First-principles data

With r²SCAN+D3(BJ), we obtain for a 2D form of Sn₂GeS₂Se₄ (remark: doubtful: it includes the strain energy of another functional's geometry) a ΔE_mix vs. isostructural 2D Sn₃S₂Se₄ and 2D Ge₃S₂Se₄ of 9.874 meV/atom.